HISS run on CuAuSn in I4/mmm, point defect Li_Cu, substituted fraction x = 1/10 finished: electronic density of states near the Fermi level (within about 0.4 eV) = 0.230 states/eV per atom
DFT-HSE06 run on PtBi2Se in R-3m finished: electronic density of states near the Fermi level (within about 0.4 eV) = 0.426 states/eV per atom
DFT (LDA) run on CaPt3B in P-6m2 finished: electronic density of states near the Fermi level (within about 0.4 eV) = 0.222 states/eV per atom
DFT (LDA) run on Co2Al2Ge in P-3m1, point defect Al_Ge[0], supercell of 30 atoms finished: electronic density of states near the Fermi level (within about 0.4 eV) = 0.642 states/eV per atom
DFT-PBEsol run on gamma-pentaniobium trisilicide, point defect Re_Si, substituted fraction x = 1/12 finished: electronic density of states near the Fermi level (within about 0.4 eV) = 0.716 states/eV per atom
SOGGA run on La2Ni4AuSb3 in P-4m2, Hg substituting for Au, 1 in 4 finished: electronic density of states near the Fermi level (within about 0.4 eV) = 0.578 states/eV per atom
DFT-PBEsol run on SrCuGe in P4/nmm, Au substituting for Cu, 1 in 8 finished: electronic density of states near the Fermi level (within about 0.4 eV) = 0.508 states/eV per atom
PBEsol+SOC run on HfB2 (hafnium diboride) in P-3m1 finished: electronic density of states near the Fermi level (within about 0.4 eV) = 0.089 states/eV per atom
r²SCAN+SOC run on Rh15Ir2Pt19 in Cm, middle dopant pair finished: electronic density of states near the Fermi level (within about 0.4 eV) = 1.433 states/eV per atom
BLYP run on Pd6AlCd in P4/mmm finished: electronic density of states near the Fermi level (within about 0.4 eV) = 0.795 states/eV per atom
DFT-r2SCAN run on Y5SnTe4 in I4/m, point defect Sn_i[0], supercell of 30 atoms finished: electronic density of states near the Fermi level (within about 0.4 eV) = 0.382 states/eV per atom
HSE03 run on YbAgSe2 in P2_12_12_1 finished: electronic density of states near the Fermi level (within about 0.4 eV) = 0.757 states/eV per atom